Simulation summary

Q: What does SevenNet-0+D3(BJ) (machine-learned potential) give for Hg2SiS4 in I-42m?
A: The bulk modulus is 31 GPa.

Task: estimate the HSE06+D3(BJ) result for AgAuS2 in C2/m.
Answer: bulk modulus 46 GPa

Task: estimate the MACE-MPA-0 (machine-learned potential) result for ordered BaMg$_{0.5}$Cd$_{0.5}$ZnAu$_{2}$ in C222, no. 21.
Answer: bulk modulus 47 GPa

Q: What does PET-OMat-S (machine-learned potential) give for OsTeSe in Pmn2$_{1}$, no. 31?
A: The bulk modulus is 134 GPa.

Task: estimate the DFT-PBEsol result for intermetallic CaIn$_{3}$ in Pm$\bar{3}$m, no. 221.
Answer: bulk modulus 43 GPa

Task: estimate the DFT-PBEsol result for MoTi3Si4 in Pmm2.
Answer: bulk modulus 160 GPa

Task: estimate the PET-MAD-S 1.6 (machine-learned potential) result for Sn$_{2}$CGe in P3m1, no. 156.
Answer: bulk modulus 72 GPa

Q: What does hybrid DFT (HSE06) give for Ba2SrSc in F-43m?
A: The bulk modulus is 14 GPa.

Task: estimate the MACE-MPA-0 (machine-learned potential) result for PbCdSn$_{2}$S$_{4}$ (lead cadmium tin sulfide) in P2/m, no. 10.
Answer: bulk modulus 57 GPa

Q: What does hybrid DFT (HSE06) give for intermetallic NbRuCo$_{2}$ in P4/mmm, no. 123?
A: The bulk modulus is 276 GPa.

Q: What does DFT-PBEsol give for BaPbSSe in R3m, no. 160?
A: The bulk modulus is 49 GPa.

Task: estimate the DFT (r2SCAN) result for CoSnCl2F4 in P-1 (remark: doubtful: it relaxed to a cell whose proportions differ from the given one's by over 8%).
Answer: bulk modulus 31 GPa

Q: What does DFT-PBEsol give for intermetallic ZrNb$_{2}$Al$_{2}$ in P4/mbm, no. 127?
A: The bulk modulus is 146 GPa.

Q: What does PET-OMat-S (machine-learned potential) give for Nb4GaSiN2 in P-6m2?
A: The bulk modulus is 174 GPa.

Task: estimate the MACE-MPA-0 (machine-learned potential) result for Ba3Sc4O9 in R-3.
Answer: bulk modulus 120 GPa

Task: estimate the DFT-PBEsol result for intermetallic TiRuPtCu in Pmmm, no. 47.
Answer: bulk modulus 236 GPa